InGaZnO4 (indium gallium zinc oxide) (space group #10), P-for-O substitution, Ga and Zn ordered in rows, charge 0, spin 1/2, on the O site with 2 Ga and 2 Zn at a mean 2.03 Å, about Cs symmetry, nucleus: O with 1 Ga at 1.84 Å and 2 Zn at 1.95 to 1.98 Å, 2.87 Å from the atom with the most spin, mean of 2 alike; DD-PBE0 on HSE06 geometries (remark: this charge is never the stable one); isotropic ¹⁷O hyperfine constant A_iso -48.9 MHz; ¹⁷O anisotropic HFCC A_aniso (A∥ = A_iso + 2A_aniso) -12.2 MHz; ¹⁷O quadrupolar coupling constant C_Q 4.69 MHz; N↑ − N↓ in the atom's Voronoi cell 0.075 electrons